Calculated properties

We ran DFT (r2SCAN) on V4ReRu in P4/mmm, tetragonal and found that its ε_2^inter(3 eV) is 30 and its ε_2^inter(5 eV) is 13.
We ran DFT (r2SCAN) on Y3ScO in Pm-3m and found that its ε_2^inter(0.5 eV) is 49, its ε_2^inter(0.75 eV) is 35, its ε_2^inter(1 eV) is 30, its ε_2^inter(1.25 eV) is 23, its ε_2^inter(1.5 eV) is 17 and its ε_2^inter(2 eV) is 15.